| compound | space group | method | V0 (MLIP-relaxed structure) [Å³ per atom] | MLIP formation energy (MLIP-relaxed structures) [eV/atom] | ΔE_MLIP vs. competing phases (all phases MLIP-relaxed) [meV atom⁻¹] |
|---|---|---|---|---|---|
| RbBaBiUO7 | Imma, #74 | the learned potential PET-OMATPES, at its own relaxed structure and not DFT's | 17.02 | -2.489 | -8 |